Computed values

Calculations on an O atom (bonded to 2 In and 1 Ga; 3.00 Å from the defect) at interstitial H (charge -1; as H on metal; nearest metals In at 1.9 Å, In at 2.3 Å, In at 2.9 Å, Ga at 3.1 Å and Ga at 3.4 Å) in a-InGaZnO (In:Ga:Zn = 10:1:1) with HSE06 on r2SCAN geometries (remark: such values missed their lab check; a learned potential made the glass; usually not the lowest form at this charge) yield a C_Q(¹⁷O) of 5.56 MHz.

Calculations on the reaction Ir(acac)(CO)2* → Ir(acac)(CO)* + CO* on Ir(111) precovered with 6.2 CH3 per nm² (1.61 nm² cell, acac: acetylacetonate) with harmonic transition-state theory on RPBE//rev-vdW-DF2 (remark: may be too fast, as any rise to the separated fragments isn't counted) yield a log10(sr) at 300 °C, with sr the reactive sticking coefficient without blocking by the layer of -20.3.

Calculations on the band of the symmetric N-H stretch of weakly hydrogen-bonded NH2 bonded to Si (3 modes per cell) at the reacting site before the step N-H* + HfCp(NMe2)3 → N-Hf(C5H5)(NMe2)2* + HNMe2 on NH2/NH-terminated β-Si3N4(0001) (6.0 NH2 nm⁻², 6.0 NH nm⁻²) (1.5 nm² cell) with DFT-PBEsol (remark: not checked against measurements; rough, from few k-points) yield an infrared band strength per cell, summed over the two in-plane axes of 760 km/mol.

With HSE06-D3//r2SCAN+rVV10, we obtain for 2-butyne adsorbed on α-cristobalite SiO2(101) with 4.9 single silanols per nm² (coverage 0.61 per nm², intact) (remark: the same calculation in r2SCAN+rVV10 missed its lab check) an E_ads (negative for stable adsorption) of -0.63 eV.

Calculations on an isolated Fe⁰–Pt⁰ atom pair (lowest electronic state found, positive if the Pt end is positive) with scalar-relativistic r2SCAN yield an electric dipole moment μ(r = 1.3 Å) of 1.16 D, an electric dipole moment μ(r = 1.4 Å) of 0.31 D, an electric dipole moment μ(r = 1.5 Å) of -0.25 D, an electric dipole moment μ(r = 1.6 Å) of -0.81 D, an electric dipole moment μ(r = 1.8 Å) of -1.89 D and an electric dipole moment μ(r = 2 Å) of -2.59 D.

Calculations on an N atom (bonded to 2 C and Hf; one of 2 alike) of intact adsorbed Hf(NMe2)4 on bare, unpassivated (001) surface of the C54 polymorph of TiSi2 (coverage 0.64 per nm²) with RPBE ΔSCF on r2SCAN+rVV10 geometries (remark: not checked against measurements; the thin slab distorts; the surface is metastable, as it has a lower form) yield a N 1s core-level shift relative to N bonded to 2 C and Hf in gas-phase Hf(NMe2)4 (adsorbate-free surface's work function added) of -1.02 eV.

With rev-vdW-DF2, we obtain for a pseudomorphic Al overlayer on Zn(0001) (remark: the same calculation in r2SCAN+rVV10 missed its lab check on wetting) a ΔE per atom for adding monolayer 1 from unstrained bulk metal (< 0 for wetting) of 0.28 eV, a ΔEf (ML 2) per atom vs. unstrained bulk metal of 0.14 eV, a ΔEf (ML 3) per atom vs. unstrained bulk metal of 0.13 eV, a formation energy of the first monolayer per unit area, from the bulk metal and the bare substrate of 0.75 J m-2, an Eb(1 ML) = (E_slab + N E_atom − EML/slab)/N of 3.07 eV and an overlayer-to-subsurface energy difference per atom, E_sub − E_surf, for the first ML capped by one substrate layer of -0.07 eV.

With r2SCAN+rVV10, we obtain for a freestanding HfO2 membrane with (-111) faces and 2 cation layers, derived from the monoclinic P21/c polymorph (with 4 H2O taken up on each face per 44 Å² cell) (remark: not checked against measurements; some molecules are loosely bound and turn easily; sensitive to the arrangement of H; the k-mesh can miss a band edge) a depth of the bulk conduction band minimum below the mean vacuum level of the two faces of 0.81 eV.

Calculations on an O atom (bonded to 2 Ga and 1 Zn; 3.11 Å from the defect) at interstitial H (charge -1; as H on metal; nearest metals Zn at 1.6 Å, Zn at 1.8 Å, In at 2.9 Å, Zn at 3.0 Å and In at 3.3 Å) in a-InGaZnO (In:Ga:Zn = 1:1:4) with HSE06 on r2SCAN geometries (remark: such values missed their lab check; a learned potential made the glass; usually not the lowest form at this charge) yield a C_Q(¹⁷O) of 4.92 MHz.

With HSE06 on r2SCAN geometries, we obtain for an O atom (bonded to 1 In and 3 Zn; to 2 In and 3 Zn without the defect; 3.09 Å from the defect) at an O vacancy (charge 0; the missing O was bonded to 3 In; nearest metals In at 1.8 Å, In at 1.9 Å, In at 2.3 Å, Zn at 3.1 Å and Zn at 3.2 Å) in indium zinc oxide (amorphous, 1 In per 5 Zn) (remark: such values missed their lab check; a learned potential made the glass) a C_Q(¹⁷O) of 4.03 MHz.

Calculations on wurtzite GaN with Lu on 50% of the cation sites (stress-free, one quasi-random Ga24Lu24N48 cell) with DFT (LDA) (remark: not checked against measurements) yield a static k value perpendicular to the c-axis at fixed strain of 11.08 and an εzz (static, z ∥ c) at constant strain of 14.82.

With r2SCAN-D4//ωB97X-D3(BJ), we obtain for dissociative electron attachment to gas-phase IrOI2 yielding I⁻ and IrOI (remark: not checked against measurements; a ground state's spin is unsure) a thermochemical reaction threshold ΔE(0 K) of -0.48 eV.

Calculations on the reaction Al(CH3)* + F* + CH4(g) → Al(CH3)2* + HF(g) at a top Al atom (originally bonded to 3 F and 3 O) on fluorinated α-Al2O3(0001), with 10.2 F per nm² (in a rebuilt form of the surface, 1.37 nm² cell) with HSE06-D3(BJ)//r2SCAN+rVV10 (remark: not checked against measurements; a state may be metastable; the starting site has a lower form; the surface has many rebuilt forms, and lower ones may exist) yield a reaction energy of the ligand uptake step of 3.06 eV.

Calculations on a N vacancy in h-BN (at the measured lattice, charge -1, atom: B with 2 N at 1.57 Å and 2 B at 2.03 to 2.06 Å, 1.1 Å from the defect) with r2SCAN ΔSCF (remark: such values missed their lab check, which had only other elements) yield a B 1s binding energy shift with respect to the pristine bulk of -1.91 eV, an initial-state B 1s binding-energy shift with respect to the pristine crystal of -0.62 eV and a core-hole screening component of the boron 1s XPS chemical shift vs. the defect-free crystal of -1.29 eV.

With r2SCAN-D4//ωB97X-D3(BJ), we obtain for the gas-phase reaction MoO2Br2 + HCl → MoO2BrCl + HBr (remark: the same calculation in ωB97M-V missed its lab check on transition metals' reaction enthalpies) a heat of reaction ΔH at 298 K of 3.6 kJ/mol.

Calculations on Ta at a substitutional site in hcp Ru with DFT-r2SCAN (remark: the same calculation in PBEsol missed its lab check) yield a defect relaxation volume of 4.1 Å^3, a dE_f/dε for biaxial strain in the (001) plane, tension positive of -102 meV/% and a dE_f/dε (uniaxial stress ∥ [100], tensile ε > 0) of -38 meV/%.

With DFT-r2SCAN, we obtain for a Zn atom (neighbours O at 1.86, 1.90 and 2.00 Å; nearest metal Ga at 3.03 Å; 2.63 Å from the defect) at interstitial H (charge +1; as a hydroxyl; nearest metals Zn at 2.4 Å, Zn at 2.6 Å, In at 2.7 Å, Ga at 3.0 Å and In at 3.0 Å) in a-InGaZnO4 (cooling rate 270 K/ps) (remark: not checked against measurements; a learned potential made the glass; includes a lasting rearrangement of the glass; without the cell's charged background, about 0.2 eV higher per unit of positive charge; with the core hole its sign may differ) an initial-state Zn 1s core-level shift (CLS) from the mean Zn binding energy in the defect-free film of 0.53 eV and an initial-state Zn 1s core-level binding energy shift relative to the same atom in the defect-free structure of 0.70 eV.

With HSE06 (partly with r2SCAN force constants) + T-matrix and Boltzmann transport, we obtain for Ta at the Ge position in zinc blende GeSi (ordered model, charge -1, 2 unpaired electrons, no free-carrier scattering, 1e20 defects/cm³) (remark: the same calculation in r2SCAN missed its lab check on dopants that give free carriers; leaves out scattering by the defect's spin or reorientation; from a small supercell, whose images affect the defect strongly; the real, disordered material conducts heat much less well) an average phonon-defect scattering rate at 0.5 THz due to force-constant changes only of 0.033 ns⁻¹, an average phonon-defect scattering rate at 1 THz due to force-constant changes only of 0.56 ns⁻¹, an average phonon-defect scattering rate at 1.5 THz due to force-constant changes only of 3.3 ns⁻¹, an average phonon-defect scattering rate at 2 THz due to force-constant changes only of 17 ns⁻¹, an average phonon-defect scattering rate at 3 THz due to force-constant changes only of 130 ns⁻¹ and an average phonon-defect scattering rate at 4 THz due to force-constant changes only of 63 ns⁻¹.

Calculations on the reaction 1/2 O2(g) → O(surface) on initially bare W(110), after adsorbing 21.2 O per nm² (0.85 nm² cell) with RPBE//r2SCAN+rVV10 (remark: r2SCAN+rVV10 missed its lab check; a rebuilt layer, which a real surface needn't reach; this coverage is unstable against its neighbours, or a lower structure was missed) yield a coverage-averaged reaction energy, 0 → this coverage of -3.01 eV and a mean ΔE_rxn from 14.2 nm⁻² up to this coverage of -1.95 eV.

Calculations on the reaction of Cu(acac)2* with O* to form Cu(CH3C(O)CHC(CH2)O)(acac)* and OH* on the Cu(111) surface (acac: acetylacetonate) with r2SCAN+rVV10//rev-vdW-DF2 (remark: this method puts whole depositions too far uphill) yield an energy of reaction with all species adsorbed separately of -0.64 eV.

Calculations on the reaction CCCHO* → HCO* + C2* on Mo(111) with harmonic transition-state theory on optB88-vdW//rev-vdW-DF2 (remark: the same calculation in rev-vdW-DF2 missed its lab check on barriers) yield a log10 of the forward rate coefficient in s⁻¹ at 200 °C of 9.6, a log10 of the forward rate coefficient in s⁻¹ at 300 °C of 10.2, a log10 of the forward rate coefficient in s⁻¹ at 400 °C of 10.6 and a base-10 logarithm of the per-site reverse rate constant in s⁻¹ at 300 °C and unit coverages of 9.4.

With LAK on r2SCAN geometries, we obtain for an O atom (bonded to 3 In; 3.08 Å from the defect) at an O vacancy holding one H (charge +1; as H on metal; the missing O was bonded to 2 In, 1 Ga and 1 Zn; nearest metals Ga at 1.9 Å, Zn at 2.5 Å, In at 2.7 Å, In at 3.1 Å and In at 3.6 Å) in a-InGaZnO (In:Ga:Zn = 3:2:1) (remark: such values missed their lab check; a learned potential made the glass) a C_Q(¹⁷O) of 4.76 MHz.

With HSE06 on r2SCAN+rVV10 geometries, we obtain for single-layer CuInP2S6 with the CuInP2S6 structure (at -1% biaxial strain, in a form with no polar shift, on the polar form's lattice) (remark: not checked against measurements) a relative energy with respect to the polar structure of 202.79 meV per 10-atom cell.

With DFT-PBEsol, we obtain for randomly placed P atoms on Si sites in CoSi2 (space group Fm-3m) (12.1 per 100 lattice sites, or 18% of the Si sites) a DOS at EF of 0.29 states/(eV atom).

Calculations on Mo_5 on ML 1T-SnS2 (lowest form found, unreacted with the surface) with rev-vdW-DF2 (remark: the same calculation in r2SCAN+rVV10 missed its lab check; a much lower form may have been missed; a larger cell may hold a lower, longer shape; rests on an intact structure that is metastable against reacting with the surface) yield a −E_form per atom of the adsorbed cluster, relative to isolated adatoms (positive = stable) of 0.01 eV, a ΔE for detaching one adatom to infinite separation on the surface of -0.92 eV, an energy per atom relative to the bulk metal of 1.86 eV and a cohesive energy per atom of the adsorbed cluster, including its bonding to the surface, vs. free atoms (positive = bound) of 4.90 eV.

With DFT-PBEsol, we obtain for polar orthorhombic (Pca21) HfO2 with V on 3.12% of the cation sites and N on 1.56% of the anion sites (stress-free, one quasi-random Hf31VO63N cell) (remark: not checked against measurements) a direction-averaged optical permittivity of 5.27.

With DD-RSH-CAM, we obtain for Sn at the Cd position in hexagonal CdS (remark: a charge may not be stable) a luminescence band width at 300 K for capture of a hole by the defect with charge +1 of 0.47 eV.

With r2SCAN+rVV10, we obtain for B on Se's site in γ-InSe (space group R3m) (on the 3a site with 3 In neighbours at a mean 2.65 Å) a no. of unpaired electrons for defect charge 0 of 1, a no. of unpaired electrons for defect charge -1 of 0.0 and a m_loc(B), q = 0, PAW-sphere projection of 0.12 μ_B.

Calculations on Si at the Sc position in Al3Sc (space group Pm-3m) (rich limits set by the pure elements or spontaneous vacancies, ignoring other compounds) with DFT-r2SCAN (remark: not checked against measurements) yield a Si impurity formation energy in the Al-rich limit, referenced to bulk Si of 1.62 eV and a Si impurity formation energy in the Sc-rich limit, referenced to bulk Si of 3.58 eV.

With r2SCAN with semicore states, we obtain for an In atom (bonded to 5 O at 2.06 to 2.17 Å) in a-InGaZnO (In:Ga:Zn = 2:1:1) (defect-free, quenched sample 1) (remark: such values missed their lab check, which had only other elements; a learned potential made the glass) a ¹¹⁵In nuclear quadrupole coupling constant (C_Q) of -180 MHz.

Calculations on the Σ9(221)[1-10] STGB in CsCl-type RuAl with P substituted for Al (3.75 solute atoms per nm²) with PBEsol + Landauer transport (remark: the same calculation in r2SCAN missed its lab check on pure metals' clean boundaries; may not be converged) yield a change in specific resistance relative to the clean grain boundary of 0.177 fΩ m², an areal resistance of 0.996 fΩ m², a mean electron reflection probability of 57.9 % and a G/A (Landauer) of 0.5807 ×10¹⁵ S/m².

Calculations on the reaction SiH2Cl2* → SiH2Cl* + Cl* on Si-terminated tetragonal WSi2(112) with rev-vdW-DF2 yield a length of the breaking Cl-Si bond in the transition state of 2.17 Å, an abs(ν_imag) at the TS, rigid slab of 114 cm^-1, a net atomic Bader charges summed over the adsorbate in the transition state of -0.29 e and a ZPE correction to the forward barrier of -0.02 eV.